Computed values

| Crystal | Space group | Functional | Result |
|---|---|---|---|
| PuSnCl5 | P21/m | r2SCAN+rVV10 | n(Cl 3p) per atom summed over filled states 5.3; normalized first moment of the occupied Cl 3p projected density of states about the VBM -3.31 eV |
| La2Ni | P-62m | r2SCAN | n(La 5d) per atom summed over filled states 2.4; occupied La 5d band center relative to the Fermi level -1.51 eV; n(La 4f) per atom summed over filled states 0.2; occupied La 4f band center relative to the Fermi level -1.38 eV; n(Ni 3d) per atom summed over filled states 8.8; occupied Ni 3d band center relative to the Fermi level -1.93 eV |
| La₇SbSe₅ | Cmcm | r2SCAN+rVV10 | n(La 5d) per atom summed over filled states 2.2; occupied La 5d band center relative to the Fermi level -2.66 eV; n(La 4f) per atom summed over filled states 0.2; occupied La 4f band center relative to the Fermi level -2.17 eV; n(Sb 5s) per atom summed over filled states 1.5; occupied Sb 5s band center relative to the Fermi level -9.32 eV |
| Sc₂CoPd | P4/mmm | r2SCAN | n(Sc 3d) per atom summed over filled states 1.9; occupied Sc 3d band center relative to the Fermi level -2.15 eV; n(Co 3d) per atom summed over filled states 7.8; occupied Co 3d band center relative to the Fermi level -2.06 eV; n(Pd 4d) per atom summed over filled states 9.2; occupied Pd 4d band center relative to the Fermi level -3.96 eV |